Simulation summary

[HISS] a Si dangling bond (backed by three C) with added F near the interface of SiO2 on 4H-SiC(1-100), 0.3 Å into the 4H-SiC from interface 1 (remark: one site in one model; shallow levels aren't counted; a lower structure may be missing): stable net charge throughout the forbidden gap of the 4H polytype of SiC = 0.00 e